{"compound": "wurtzite-derived MoZn₃N₄", "method": "r2SCAN+rVV10", "computed band gap [eV]": 2.45}
{"compound": "Zr-Pd-Hg compound Zr₆Pd₂Hg", "space_group": "I4/mmm", "method": "DFT (r2SCAN)", "computed band gap [eV]": 0.00}
{"compound": "monoclinic dibarium titanate", "method": "hybrid DFT (HSE06)", "computed band gap [eV]": 5.76}
{"compound": "NaFe4Pt2", "space_group": "P42/mnm", "method": "DFT (r2SCAN)", "computed band gap [eV]": 0.00}
{"compound": "In₂Cu₂Tl₃Li₂NaS₁₀", "space_group": "C2", "method": "hybrid DFT (HSE06)", "computed band gap [eV]": 1.13}
{"compound": "Ba₄Nb₃F₂₃ (barium niobium fluoride)", "space_group": "Cc", "method": "hybrid DFT (HSE06)", "computed band gap [eV]": 6.33}
{"compound": "PZT 80/20 (Pb₅Zr₄TiO₁₅)", "space_group": "Cm", "method": "hybrid DFT (HSE06)", "computed band gap [eV]": 4.03}
{"compound": "LiAgF4", "space_group": "Cmc21", "method": "DD-r2SCANH with spin-orbit coupling", "computed band gap [eV]": 5.33}